HSE06 predicts that Bi3Ni2CoO8 (Pmc21) has a ΔHf of -1.18 eV atom⁻¹. r²SCAN gives LuYCl6 (Fdd2, no. 43) a ΔHf of -2.60 eV atom⁻¹. r²SCAN predicts that PbInGe4N7 (P31c, no. 159) has a ΔHf of -0.04 eV atom⁻¹. r²SCAN predicts that Sc8C3N (R-3m, no. 166) has a ΔHf of -0.80 eV atom⁻¹. HSE06 predicts that Li2GdScNb20O32 (P1) has a ΔHf of -2.44 eV atom⁻¹. r2SCANh gives LiSiSe2 (P-1) a ΔHf of -0.88 eV atom⁻¹. r2SCAN+rVV10 predicts that LiMgSb (P63mc, no. 186) has a ΔHf of -0.61 eV atom⁻¹. r2SCAN+U predicts that CsCu3Co4Mn2O12 (C2/m, no. 12) has a ΔHf of -1.38 eV atom⁻¹. r²SCAN gives Pb2La2O7 (Fd-3m, no. 227) a ΔHf of -2.33 eV atom⁻¹. r2SCAN+rVV10 gives GeSi3C4 (P63mc) a ΔHf of -0.15 eV atom⁻¹. PBEsol gives Hf4TaC5 (R-3m, no. 166) a ΔHf of -0.95 eV atom⁻¹. r²SCAN gives Ba4Lu3HO7I2 (P21) a ΔHf of -2.96 eV atom⁻¹. r²SCAN predicts that Sr2VO4Cl (Pbcm, no. 57) has a ΔHf of -3.12 eV atom⁻¹. r²SCAN gives ReIr4 (I4/m, no. 87) a ΔHf of -0.11 eV atom⁻¹. r2SCAN+rVV10 predicts that Cs6TlPb5Br18 (P-1, no. 2) has a ΔHf of -1.44 eV atom⁻¹. HSE06 gives Li2SrSiO4 (Ama2) a ΔHf of -2.72 eV atom⁻¹. r2SCAN+rVV10 predicts that KLa4Te5 (R-3m) has a ΔHf of -1.80 eV atom⁻¹. r²SCAN gives Cd2Ga6S11 (C2, no. 5) a ΔHf of -0.81 eV atom⁻¹. r²SCAN predicts that Sc3C2Br (P-3m1, no. 164) has a ΔHf of -1.06 eV atom⁻¹. rev-vdW-DF2 predicts that GaOF (Pmmn, no. 59) has a ΔHf of -2.23 eV atom⁻¹. r²SCAN gives NiBeP (F-43m, no. 216) a ΔHf of -0.34 eV atom⁻¹. r²SCAN predicts that BaCa(CO3)2 (P21/m) has a ΔHf of -2.44 eV atom⁻¹. r²SCAN gives Al31VTe18S30 (P1) a ΔHf of -0.99 eV atom⁻¹. r2SCANh predicts that Al32BiAs31 (P-43m) has a ΔHf of -0.63 eV atom⁻¹. r²SCAN predicts that CoSc9Al2Ta3Nb9O48 (P1, no. 1) has a ΔHf of -3.23 eV atom⁻¹. HSEsol predicts that Ga4SnSb2Te (I-42m, no. 121) has a ΔHf of -0.20 eV atom⁻¹. r²SCAN predicts that KTa(PO4)2 (C2/m) has a ΔHf of -2.67 eV atom⁻¹. r²SCAN gives Ba2PbO3 (P213, no. 198) a ΔHf of -2.20 eV atom⁻¹. r²SCAN predicts that Hg (elemental mercury) (P4/mmm, no. 123) has a ΔHf of 0.01 eV atom⁻¹. r²SCAN predicts that La12YSn2VO24 (R-3, no. 148) has a ΔHf of -3.32 eV atom⁻¹. r²SCAN gives Ni26Rh2Pt49Cd (P3) a ΔHf of -0.13 eV atom⁻¹. r²SCAN gives AuZnGa (F-43m, no. 216) a ΔHf of -0.21 eV atom⁻¹.